DFT results

mBEEF run on CdAl4Sb4S (11-20) (R3m, rhombohedral), 6.5-Å-thick slab finished: E_vac − E_VBM = 5.47 eV
HSE06 run on Sc3RhCo2 (101) (P4/mmm, tetragonal), 8.9-Å-thick slab finished: net magnetic moment μ = 0.20 Bohr magnetons per atom
r²SCAN run on TaTe4 (P4/mcc, tetragonal), vanadium-for-Ta substitution, substituted fraction x = 1/8 (remark: doubtful: the moment doesn't fit the electron count, so bands are partly filled on this k-mesh) finished: net μ_spin per cell = 1.748 μ_B, maximum site-projected spin moment = 1.834 μ_B
r²SCAN run on Nb2CSSe, 2D slab finished: length of lattice vector a = 3.308 Å, thickness excluding van der Waals radii = 5.762 Å
r²SCAN run on RuCo3Ge3Si (R3, rhombohedral), neutral Ge antisite on the Ru site, 32-atom supercell finished: density of electronic states g(E) within roughly 0.4 eV on either side of the Fermi level = 0.432 states/eV per atom, spin polarization near the Fermi level = -11.44 %, net μ_spin per cell = 1.168 μ_B, maximum site-projected spin moment = 0.414 μ_B
GAM run on Fe4Cu3CdO12 (Im-3), neutral O vacancy, 40-atom cell finished: density of electronic states g(E) within roughly 0.4 eV on either side of the Fermi level = 0.339 states/eV per atom, spin polarization near the Fermi level = -5.61 %, net μ_spin per cell = 28.13 μ_B, maximum site-projected spin moment = 3.584 μ_B
PBEsol run on Ru3CuAl4 (Pmmm, orthorhombic), Ga-for-Al substitution (next to 6 Al and 8 Ru), substituted fraction x = 1/16 finished: density of electronic states g(E) within roughly 0.4 eV on either side of the Fermi level = 0.337 states/eV per atom
OFR2 run on NiCu2Al4 (I4/mmm, tetragonal), neutral Ni antisite on the Al site, 28-atom supercell finished: density of electronic states g(E) within roughly 0.4 eV on either side of the Fermi level = 0.328 states/eV per atom
GAM run on Sc2MoAl3 (R-3m, rhombohedral), Hf-for-Sc substitution, substituted fraction x = 1/16 (remark: doubtful: it includes the strain energy of another functional's geometry) finished: substitution energy E_sub = -0.37 eV
PBEsol run on Cd3Zn2Se2Te3 (Imm2), (100) surface, 6.5 Å film finished: electron affinity = 3.92 eV
vdW-DF-C09 run on 1T-TiSe2 (P-3m1) finished: density of electronic states g(E) within roughly 0.4 eV on either side of the Fermi level = 0.339 states/eV per atom
PBEsol run on Zn6S5Te (C2, monoclinic) finished: average electron effective mass = 0.15 m_0
HSE06 run on Al4HfZr2C6 (10-11) (R-3m, rhombohedral), 8.6-Å-thick slab (remark: doubtful: it includes the strain energy of another functional's geometry) finished: surface formation energy = 2.84 J/m^2
r2SCAN+SOC run on Ag4Cu (110) (Pmmm, orthorhombic), 9.1-Å-thick slab finished: work function = 4.44 eV
PET-MAD-S 1.6 (machine-learned potential) run on TaNb3N5 (Cm, monoclinic) finished: bulk modulus K = 260 GPa
WC run on HfZrN (P3m1), F substituting for N, 1 in 9 finished: density of electronic states g(E) within roughly 0.4 eV on either side of the Fermi level = 0.706 states/eV per atom
r²SCAN run on Sc4Rh5In (P4/mmm, tetragonal) finished: formation energy per atom = -1.00 eV per atom
MS-B86bl run on BeGeSb2 (I-42d), (110) surface, 8.2 Å film (remark: doubtful: it includes the strain energy of another functional's geometry) finished: surface formation energy = 0.68 J/m^2
r²SCAN run on VHf3NbC5 (010) (Imm2, orthorhombic), 9.0-Å-thick slab finished: work function = 3.77 eV
PBEsol run on Mg3Nb6O11 (P-3m1, trigonal), Zr-for-Nb substitution, substituted fraction x = 1/12 finished: substitution energy E_sub = -0.68 eV
HSE06 run on Au4Ag4Sn (I4/mmm, tetragonal) finished: computed E_gap = 0.00 eV
PET-MAD-S 1.6 (machine-learned potential) run on ordered ZnSiP0.5As1.5 (C2, monoclinic), Ge-for-P substitution, substituted fraction x = 1/4 finished: substitution energy E_sub = 1.41 eV
HSE06 run on La12AgAu2Zn6Al3 (C2, monoclinic) (remark: doubtful: it includes the strain energy of another functional's geometry) finished: formation energy per atom = -0.43 eV per atom
r2SCAN+SOC run on BaSr2Zn (110) (P4/mmm, tetragonal), 5.6-Å-thick slab (remark: doubtful: it includes the strain energy of another functional's geometry) finished: surface formation energy = 0.40 J/m^2
optPBE-vdW run on Au2Cu (010) (Pnma, orthorhombic), 8.0-Å-thick slab finished: computed E_gap = 0.00 eV
r²SCAN run on rock-salt HfC (Fm-3m, cubic), Sb-for-Hf substitution, substituted fraction x = 1/16 finished: length of lattice vector a = 4.639 Å, ⟨dNN⟩ (dopant site, 6-fold coordination) = 2.325 Å, ΔV_atom/V_atom = 0.315 %
OFR2 run on AlB2-type MgB2 (P6/mmm), Mo substituting for Mg, 1 in 8 finished: substitution energy E_sub = -0.55 eV
HSE06 run on ordered Mg0.5Zn0.5Ag (110) (Fm-3m, cubic), 9.0-Å-thick slab finished: work function = 4.29 eV
r²SCAN run on ordered Sn0.5Ge0.5Pb3 (P-42m, tetragonal) finished: density of electronic states g(E) within roughly 0.4 eV on either side of the Fermi level = 0.254 states/eV per atom
PBEsol run on Ca2MgO3 (P-3m1), P substituting for O (next to 3 Ca and 3 Mg), 1 in 12 finished: substitution energy E_sub = 7.40 eV
GAM run on WC-type TaN finished: density of electronic states g(E) within roughly 0.4 eV on either side of the Fermi level = 0.043 states/eV per atom
r²SCAN run on TaRuCo2 (I4/mmm, tetragonal), neutral vacant Ta site, 32-atom supercell, referenced to the pure elements finished: E_f = 4.48 eV